First-principles data

[r2SCAN+rVV10] AgBa2O2Br in R-3m, (10-14) surface plane: surface energy σ = 0.49 J/m²
[r2SCAN+D4] YGeBr in P-3m1: E_form = -1.29 eV atom⁻¹
[r2SCANh] Ga15BN16 in P3m1: calculated band gap = 3.22 eV
[r2SCANh] Ga15BiN16 in P3m1: magnetization M = 0.00 μB/atom
[LDA] hexagonal tantalum diboride, (11-22) surface plane: workfunction = 4.61 eV; vs measured: TaB2 (P6/mmm): work function 4.06 eV (extrapolated to 0 K from linear high-temperature dependence)
[r2SCAN, against HSE06's band edges] Zr2ON2 in C2/m, antimony-for-zirconium substitution (Sb_Zr): donor transition level below the conduction band minimum = 0.57 eV, acceptor level above the VBM = 2.32 eV, min(ET − EV, EC − ET) for the deepest defect level = 0.57 eV
[r²SCAN] Au3Sc2 in I4/mmm: E_form = -0.86 eV atom⁻¹
[r2SCAN+rVV10] hP12-tungsten diboride: magnetization M = 0.00 μB/atom